Calculated properties

formula, symmetry, system, theory, result
Hf2S, P63/mmc, "Sr substituting for Hf, 1 in 16", PBEsol, substitutional energy 2.05 eV
BrCdSbSr, R-3m, "neutral hydrogen interstitial defect, 32-atom simulation cell", HSE06+D3(BJ), calculated maximum gap around the Fermi energy 0.714 eV; calculated gap between the highest occupied and lowest unoccupied levels 0.714 eV; total spin moment ms of the cell 1 Bohr magnetons; largest single-site spin moment (m_max) 0.233 Bohr magnetons